MACE-MPA-0 (machine-learned potential) run on GeC (space group P3m1), (0001) biaxial strain, ε_∥ = -4.5%, ε_⊥ = 0 finished: energy relative to the unstrained cell = 73.28 meV/atom, mean in-plane stress, positive in tension = -22.94 GPa
GFN1-xTB (tight binding) run on Cu, (001) in-plane biaxial strain of -1% finished: energy relative to the unstrained cell = 0.539 meV/atom, mean in-plane stress, positive in tension = -0.696 GPa
DFT-PBE run on CsInCl2 (space group Cmcm), sheared by +3% between the [100] and [001] axes finished: energy relative to the unstrained cell = 0.129 meV/atom, shear stress = 0.034 GPa
MACE-MPA-0 (machine-learned potential) run on M'-YTaO4 (space group P2/c), -1.5% biaxial strain in the (001) plane finished: energy relative to the unstrained cell = 4.012 meV/atom, mean in-plane stress, positive in tension = -3.518 GPa
DFT-PBE run on inverse trirutile Cr2TeO6, (001) in-plane biaxial strain of +0.75% (remark: not the ground state; doubtful) finished: energy relative to the unstrained cell = 1.111 meV/atom
r2SCAN+rVV10 run on trigonal Se (space group P3221), (0001) in-plane biaxial strain of -0.5% finished: energy relative to the unstrained cell = 0.177 meV/atom, mean in-plane stress, positive in tension = -0.111 GPa
MACE-MPA-0 (machine-learned potential) run on Mg2TiGeO6 (space group R3), +0.8% uniaxial strain along [0001] finished: energy relative to the unstrained cell = 0.452 meV/atom, uniaxial stress, positive in tension = 1.758 GPa
DFT-PBE run on La3Si2N3O4 (space group Immm), (001) in-plane biaxial strain of +2.25% finished: energy relative to the unstrained cell = 10.95 meV/atom, mean in-plane stress, positive in tension = 5.979 GPa
DFT-PBEsol run on InGaZnO4 (space group R3m), -1.5% uniaxial strain along [11-20], other dimensions held finished: energy relative to the unstrained cell = 2.264 meV/atom, uniaxial stress, positive in tension = -3.923 GPa
DFT-PBE run on Pb2SiGe3 (space group P3m1), +3% biaxial strain in the (0001) plane (remark: doubtful) finished: energy relative to the unstrained cell = 11.94 meV/atom
DFT-PBEsol run on Y5Ni2Bi (space group I4/mcm), -2.4% biaxial strain in the (001) plane finished: energy relative to the unstrained cell = 4.456 meV/atom, mean in-plane stress, positive in tension = -1.118 GPa
PET-OMat-S (machine-learned potential) run on TiSSe, nanosheet, +2% in-plane biaxial strain finished: energy relative to the unstrained cell = 6.133 meV/atom, mean in-plane stress, positive in tension = 1.366 N/m
PET-OMat-S+D3(BJ) (machine-learned potential) run on BiSbSe3 (space group Pnma), uniaxial strain ∥ [010]: -2% finished: energy relative to the unstrained cell = 1.773 meV/atom, uniaxial stress, positive in tension = -1.080 GPa
MACE-MPA-0 (machine-learned potential) run on wurtzite SiGe (space group P63mc), -2.4% uniaxial strain along [0001] finished: energy relative to the unstrained cell = 6.362 meV/atom, uniaxial stress, positive in tension = -3.885 GPa
DFT-PBE run on wurtzite GaSb (space group P63mc), uniaxial strain ∥ [0001]: -0.5% finished: energy relative to the unstrained cell = 0.270 meV/atom, uniaxial stress, positive in tension = -0.482 GPa
PBE+U run on ordered Ba0.5Sr0.5Hf0.5Ti0.5O3 (space group Pmmm), -3% strain along [001], no Poisson relaxation finished: energy relative to the unstrained cell = 12.37 meV/atom, uniaxial stress, positive in tension = -9.971 GPa